First-principles data

BEEF-vdW run on MgNi2IrO6 [R3], neutral Ar interstitial, 40-atom cell, from the pure elements (remark: doubtful: it includes the strain energy of another functional's geometry) finished: E_form = 7.75 eV